{"formula": "(0001) surface of β-Si3N4 covered with 6.0 F/nm² and 6.0 NH/nm²", "case": "etch step (*N)2(*NH)SiF + Cl(g) → (*N)2SiClF + *NH• (Cl• breaking the Si-N back bond (to *NH), from the Si side), 1.50 nm² cell", "xc": "rev-vdW-DF2//r²SCAN+rVV10", "remark": "r2SCAN+rVV10 missed its lab check on barriers; a higher saddle may lie on the way; a lower path may exist; any barrier to the etchant's arrival is left out; semilocal DFT tends to lower or remove radicals' barriers; the gas has taken charge in one state, which semilocal DFT tends to put too low; the saddle covers only a later part of the step; the saddle may be that of another motion", "energy barrier from the adsorbed state [eV]": 4.21, "effective activation energy Ea,eff (largest uphill climb from any state to a later one) [eV]": 4.21}
{"formula": "amorphous In-Ga-Zn oxide (In:Ga:Zn = 2:1:2)", "case": "In atom (bonded to 5 O at 2.04 to 2.19 Å), defect-free, quenched sample 7", "xc": "HSE06 on r²SCAN geometries", "remark": "such values missed their lab check, which had only other elements; a learned potential made the glass", "indium-115 quadrupolar coupling C_Q [MHz]": 198}